DFT results

Crystal  System  Method  Remark  Result
single-layer CuLaP2Se6 with the CuInP2S6 structure  lowest structure found in 2×1 supercell search, polar lattice, SG P21  r²SCAN+rVV10  not checked against measurements; only roughly relaxed, and may have returned to the polar or another known form  energy difference ΔE vs. the polar structure -193.00 meV per 10-atom cell; magnitude of the dipole potential step across it 0.00 V; thickness t between the top and bottom planes of atoms 4.83 angstrom
a CuInP2S6-type monolayer of CuSbP2Se6  in a form with no polar shift, on the polar form's lattice  DFT-r2SCAN  not checked against measurements  energy difference ΔE vs. the polar structure 150.00 meV per 10-atom cell
single-layer CuLaP2S6 with the CuInP2S6 structure  antipolar form, alternate rows of cells reversed, at the polar phase's lattice  DFT (LDA)  not checked against measurements  energy difference ΔE vs. the polar structure -251.50 meV per 10-atom cell
single-layer AgScP2S6 with the CuInP2S6 structure  with the ferroelectric distortion removed, cell fully relaxed  r²SCAN+rVV10  not checked against measurements; it has no polar well  energy difference ΔE vs. the polar structure -0.01 meV per 10-atom cell
a CuInP2S6-type monolayer of CuGaP2Se6  in a form with no polar shift, on its own relaxed lattice  DFT (LDA)  not checked against measurements  energy difference ΔE vs. the polar structure -14.33 meV per 10-atom cell
single-layer CuBiP2Se6 with the CuInP2S6 structure  undistorted form, cell fixed to the polar phase  DFT-PBEsol  not checked against measurements  energy difference ΔE vs. the polar structure 53.33 meV per 10-atom cell